{"formula": "Tl6HgMoP8O16F16", "sg": "C2/m", "xc": "r²SCAN+rVV10", "compression modulus [GPa]": 20}
{"formula": "cubic Co2WAl", "sg": "Fm-3m", "xc": "r²SCAN", "compression modulus [GPa]": 234}
{"formula": "monoclinic BaLa2PdPt2", "sg": "P2_1/m", "xc": "r²SCAN+rVV10", "compression modulus [GPa]": 66}
{"formula": "orthorhombic ordered Ge0.0625Si0.9375C", "sg": "Pmm2", "xc": "r²SCAN+rVV10", "compression modulus [GPa]": 227}